At the DFT (PBEsol) level, In2GaAl2P5 (Imm2) shows a calculated density of 3.802 g cm⁻³, a mean nearest-neighbor separation of 2.396 Å, a cell length a of 3.971 Å, a length of lattice vector b of 19.84 Å, a c of 5.634 Å and a ⟨d$_{NN}$⟩ (P site, 4-fold coordination) of 2.436 Å.